When tetragonal SnBa4P (space group P4/mmm) is calculated with r2SCAN, the Fermi-level DOS projected onto Ba 5d orbitals (per eV per Ba atom) is 0.33, the Fermi-level DOS projected onto Sn 5s orbitals (per eV per Sn atom) is 0.014, the Fermi-level DOS projected onto Sn 5p orbitals (per eV per Sn atom) is 0.075 and the Fermi-level DOS projected onto P 3p orbitals (per eV per P atom) is 0.033.
We ran r2SCAN+U shifted to the HSE06 gap on triclinic V4LiO10 (space group P1) and found that its refractive index at 589 nm at 53° to the c axis is 2.03, its refractive index n at 31° from [100] (λ = 589 nm) is 2.21 and its refractive index for 589 nm light polarised at an angle of 49° to the b-axis is 2.48.
When rhombohedral CaLi4As2 (space group R-3m) is calculated with r2SCAN, the Pugh's ratio B/G is 1.14, the longitudinal wave speed c_L is 5.62 km s⁻¹, the S-wave velocity V_S is 3.57 km s⁻¹, the mean acoustic wave velocity is 3.93 km s⁻¹, the Debye characteristic temperature is 447 K and the κ_L,min is 1.0 W/m-K.
We ran r2SCAN on tetragonal CuBiLaBaO5 (space group P4mm) and found that its Cu-site μ_spin magnitude (incl. SOC) is 0.48 μB.